[HSE06@PBE] SrMg2Sb2 (P-3m1), neutral Sr_Mg, 30-atom cell: calculated widest gap near the Fermi level = 1.602 eV, calculated gap between filled and empty levels = 1.602 eV
[GFN1-xTB (tight binding)] ordered Si0.125Ge0.875 (P-43m), neutral V_Ge (next to 4 Ge), 64-atom cell: calculated gap between filled and empty levels = 0.000 eV
[DFT (PBE)] cubic perovskite BaSnO3, Fe_Sn, 25% Fe: net spin moment of the cell = 4 μB, largest spin moment on one atom = 3.367 μB
[HSEsol] Na2HCl, (11-20) film, about 7 Å thick ({110} on the underlying cubic axes): ionization potential = 5.54 eV
[optB88-vdW] O1-CoO2 (P-3m1), sheet, 2 layers: work function = 8.09 eV
[DFT (PBEsol)] Rh, (311) film, about 11 Å thick, with Pt for the outermost Rh: work function = 5.42 eV
[HSE06@PBE] TlBiSeTe (R3m), (11-20) surface, 4.4 Å film: calculated band gap = 1.80 eV
[PET-OMat-S (machine-learned potential)] ordered Cd0.8Hg0.2S0.2Se0.8 (R3m): elastic constant C44 = 13.23 GPa, Poisson's ratio (Hill average) = 0.348, longitudinal speed of sound in a polycrystal = 3.403 km/s, transverse speed of sound in a polycrystal = 1.644 km/s, elastic Debye temperature = 178.4 K
[PBE+D3(BJ)] Pt2SSe3 (P3m1), Cl substituting for Se (site 1 of 6), 1 in 18: lattice constant a = 3.720 Å, lattice constant c = 19.25 Å, mean distance from the doped site to its 3 nearest neighbours = 2.577 Å, change in volume per atom = 0.691 %
[DFT (LDA)] Co2NiSi6 (P-3m1), (11-20) surface, 5.6 Å film: work function = 5.08 eV
[DFT (LDA)] Na2ClBr (R-3m), (11-20) surface, 11.9 Å film: calculated smallest direct gap = 3.887 eV
[DFT (PBE)] Ga3PAsSb (P3m1): volume = 24.8 Å³/atom
[PBE0] ordered Ta1.5Nb0.5O5 (Amm2), As_O (site 3 of 6), 1 in 20: calculated widest gap near the Fermi level = 2.694 eV, calculated gap between filled and empty levels = 2.694 eV, net spin moment of the cell = 1 μB, largest spin moment on one atom = 0.389 μB
[PBE0@PBE] ordered InGa0.5Al0.5O3 (P-6m2), neutral V_O (next to 1 Ga and 3 In), 30-atom cell: calculated gap between filled and empty levels = 1.519 eV
[DFT (r2SCAN)] ordered Ga0.8Al0.2As0.2P0.2Sb0.6 (P1): formation energy = -0.32 eV/atom
[DFT (PBE)] antifluorite Li2S: highest zone-centre vibration of the computed cell = 498.5 cm⁻¹
[vdW-DF2] rutile VO2, (100) surface, 6.8 Å film: work function = 5.95 eV [experiment: VO2 (P21/c): work function 4.81 eV]
[HSE06@PBE] lonsdaleite (C) (P6_3/mmc), (10-11) surface, 4.8 Å film, hydrogen-capped: calculated band gap = 3.90 eV [experiment: bulk C (diamond, Fd-3m): band gap 5.48 eV (CVD)]
[optB86b-vdW] zincblende Si0.5Ge0.5, (110) surface, 15.9 Å film, hydrogen-capped: electron affinity = 3.67 eV
[DFT (r2SCAN)] rocksalt CdO, (001) surface, 18.8 Å film: surface energy = 0.77 J/m2 [experiment: CdO (Fm-3m): mean surface energy 0.5 J/m² (rough surface enthalpy from heat of dissolution of powder, heat of solution calorimetry)]
[B3LYP] HfVO4 (Pmn21), W substituting for V, 1 in 4: net spin moment of the cell = 5 μB, largest spin moment on one atom = 1.648 μB
[PBE0@PBE] zinc-blende GaP (F-43m), (110) surface, 11.7 Å film: electron affinity = 3.61 eV [experiment: electron affinity 3.45 eV (single crystal, (110) face, cleaved surface, approximate preliminary value, photoemission)]
[DFT (PBEsol)] CsInO2 (P6_3/mmc), (11-20) surface, 5.1 Å film: mean distance to the nearest neighbour = 2.267 Å, distance between the film's outermost nuclei = 4.694 Å, shortest distance between two atoms = 2.014 Å
[PBE0@PBE] LaYO3 (P3m1): calculated smallest direct gap = 6.989 eV